r2SCAN+rVV10 gives the SiHCl3/α-Al2O3(0001) adsorption system, bare surface (not dissociated, surface concentration 0.73E14 cm-2) (remark: at best metastable, as a reacted form is lower in r2SCAN+rVV10; a bond of the surface opens) an adsorbate charge state from Bader charge analysis (net charge, electron gain negative) of -0.03 e and a change in vacuum level on adsorption of 0.32 eV.
harmonic transition-state theory on optB88-vdW//rev-vdW-DF2 predicts that the reaction star-C4* → CCC* + C* on Si-terminated C54-TiSi2(111) (star-C4: three bare carbon atoms around a fourth) (remark: the same calculation in rev-vdW-DF2 missed its lab check on barriers; the surface itself rearranges) has a log10 of the forward rate constant in s⁻¹ at 200 °C of 5.3, a log10 of the forward rate constant in s⁻¹ at 300 °C of 6.8, a log10 of the forward rate constant in s⁻¹ at 400 °C of 7.8 and a log₁₀(k_−1/s⁻¹), reverse step, per site with θ = 1 for each reacting adsorbate, T = 300 °C of 4.1.
r2SCAN + transition-state theory with a kT/h prefactor predicts that near-interface oxygen vacancy in a-HfO2/a-In3GaZn2O8 (2.9 Å into the amorphous In3GaZn2O8 from interface 1, total charge 0, reaction: the O vacancy + H2 → 2 H on its cations) (remark: one path at one site in one model; not checked against measurements) has a log10 of the ZPE-corrected reverse rate constant in s⁻¹ at 125 °C of -0.8 and a log10 of the ZPE-corrected reverse rate constant in s⁻¹ at 400 °C of 5.0.
r2SCAN+rVV10 gives AlMe2(OiPr) adsorbed on Mo(110), with half a layer of O in threefold hollows (2×1) (not dissociated, surface concentration 0.89E14 cm-2) (remark: at best metastable, as a reacted form is lower in r2SCAN+rVV10) a length of the shortest adsorbate-to-surface O-Mo bond of 2.29 Å, a length of the shortest adsorbate-to-surface Al-O bond of 1.85 Å, a maximum adsorption-induced Al–O bond length change of 0.213 Å, a maximum adsorption-induced C–O bond length change of 0.071 Å and a maximum adsorption-induced Al–C bond length change of 0.016 Å.
r2SCAN + Landauer transport gives O interstitial at the asymmetric Σ75 (3 -4 0)/(2 -11 10) grain boundary in fcc Ir (misorientation 52.2°) (stability rank 3 (of 132 sites, from the most stable down) by ML interatomic potential, 0.9 solute atoms per nm² of area) (remark: this method missed its lab check on pure metals' clean boundaries) an impurity-induced excess boundary resistance (resistance × area) of 0.071 fΩ m², an area-specific resistance of 0.658 fΩ m², a mean electron reflection probability for incidence from the (3 -4 0) grain of 57.4 %, a mean electron reflection probability for incidence from the (2 -11 10) grain of 56.8 % and a conductance per area from the Landauer formula of 0.8683 ×10¹⁵ S/m².
r2SCAN meta-GGA predicts that a vacancy on the Zn sublattice next to a vacancy on the O sublattice in monoclinic GaInO4Zn (P2/m, monoclinic) (ordered-cation cell, O site, neighbours 2 Ga + 2 Zn, d_avg = 1.99 Å, M = 0 μB (q = +2), M = 1 μB (q = +1), metastable at q = +1) (remark: one charge is never the lowest (negative U); one charge would lose its carrier to a band; such values missed their lab check) has a Franck–Condon shift dFC in charge state +2, from the geometry of charge state +1 of 1.19 eV, a mean number of phonons emitted (Huang–Rhys factor) on relaxing in charge state +2 from the charge +1 geometry of 47, an effective harmonic phonon energy of the q = +2 potential energy curve in the +2/+1 configuration coordinate diagram of 22 meV, an effective harmonic phonon energy of the q = +1 potential energy curve in the +2/+1 configuration coordinate diagram of 18 meV and a 0 K emission peak width (FWHM) for capture of a VBM hole by the +1 charge state of 0.48 eV.
r2SCAN ΔSCF on r2SCAN+rVV10 geometries predicts that a C atom (in C8H24N4Ta; bonded to 3 H and N; one of 8 alike) of the adsorbed product of the step O-H* + Ta(NMe2)5 → O-Ta(NMe2)4* + HNMe2 on (101) face of alpha-cristobalite SiO2 carrying 4.9 hydroxyls per square nanometre as single silanols (adsorbed at a surface density of 0.61 × 10¹⁴ per cm²) (remark: not checked against measurements; the product may have lower forms) has a core-level C 1s binding-energy shift (relative to C bonded to 3 H and N in gaseous Ta(NMe2)5) of 0.46 eV, an initial-state part of the C 1s shift (relative to C bonded to 3 H and N in gaseous Ta(NMe2)5) of 0.89 eV and a final-state (screening) part of the C 1s shift (relative to C bonded to 3 H and N in gaseous Ta(NMe2)5) of -0.43 eV.
r2SCAN-D4//ωB97X-D3(BJ) predicts that gaseous AuCl(PMe3) (name: chloro(trimethylphosphine)gold) (remark: not checked against measurements; the ion is at best metastable) has a VDE of the anion (dissociated into weakly bound fragments) of 2.71 eV.
DFT (PBEsol) predicts that the Σ3(11-1)/(-1-15)[1-10] asymmetric tilt GB in diamond cubic Si (remark: not checked against measurements; a lower structure may exist) has a work of separation, W_sep of 2.35 J/m2.
r2SCAN meta-GGA predicts that Zn on the Al site at the Σ3 (112)[1-10] symmetric tilt grain boundary of CsCl-type RuAl (with 2.29 solute atoms per square nanometre) has a minimum Zn-Ru distance of 2.57 Å, a minimum Zn-Al distance of 2.62 Å, a Bader charge qB of the Zn impurity of 0.17 e and a dilation normal to the GB plane relative to the clean GB of -0.01 Å.
HSE06 hybrid DFT predicts that a Si dangling bond (backed by three Si, a centre of the Pb family) with added Cl near the interface of Si(001)/SiO2 interface, model 3 (0.9 angstroms inside the silicon from interface 1) (remark: one site in one model; the site was built around H, so may be tight; a lower structure may be missing; not checked against measurements) has a passivation reaction energy referenced to molecular Cl2 (EF at Si mid-gap, negative = exothermic) of -2.51 eV and a reaction energy ΔE of defect + HCl → passivated defect + 1/2 H2 (Fermi level at Si midgap, negative when exothermic) of -1.53 eV.
r2SCAN+rVV10 predicts that monolayer GeSe in the SnS structure (at +4% strain along the zigzag axis with the other axis held, uniform polarization reversal at fixed lattice, s is the path length over all atoms) (remark: not checked against measurements) has a polar metal displacement u_armchair at s = 0.2 Å of 0.51 Å, a polar metal displacement u_armchair at s = 0.39 Å of 0.39 Å, a polar metal displacement u_armchair at s = 0.64 Å of 0.22 Å, a polar metal displacement u_armchair at s = 0.94 Å of 0.05 Å and a polar metal displacement u_armchair at s = 1.17 Å of 0.00 Å.
DFT (PBEsol) predicts that Sn-alloyed anatase TiO2 with 1 Sn on the Ti sublattice per 8 formula units (monoclinic Cm-phase film, (101) orientation, biaxial strain of -2%) (remark: not checked against measurements) has a strain energy relative to the unstrained cell of 23.4 meV per formula unit and an average in-plane stress σ_avg (> 0 for tension) of -5.2 GPa.
r2SCAN+rVV10 gives the reaction Ni* + 2 Cl* + 2 SMe2(g) → Ni vacancy + NiCl2(SMe2)2(g) at a top Ni atom (originally bonded to 5 Cl) on (10-14) surface of NiCl2 (lateral cell area of 1.44 nm²) (remark: not checked against measurements; another spin state is close in energy) an overall reaction energy, normalised to the number of atoms removed of 1.03 eV.
r2SCAN+rVV10 gives lone Zn atom on a substrate-free pristine 1T-HfS2 single layer (activated state for permeation through the membrane) a distance from the sheet's mid-plane of 0.08 Å, a QB(Zn) of 0.63 e, a shortest Zn-S distance of 2.13 Å, a shortest Zn-Hf distance of 2.52 Å and an E_def(sheet) of 3.89 eV.
rev-vdW-DF2//r2SCAN+rVV10 predicts that the reaction N-H* + B2H6 → N-B2H5* + H2 on a-Si3N4 with an areal density of 4.3 per nm² for NH2 and 4.3 per nm² for NH (lateral cell area: 1.16 nm²) (remark: not checked against measurements; its edge-sharing tetrahedra may be unusually reactive; one patch of a glass that a learned potential made; other bonds change too; the slab has a lower form) has a reaction energy from the separated reactants to the adsorbed products of -0.84 eV, an E(separated products) − E(separated reactants) of -0.77 eV and a product desorption energy of 0.07 eV.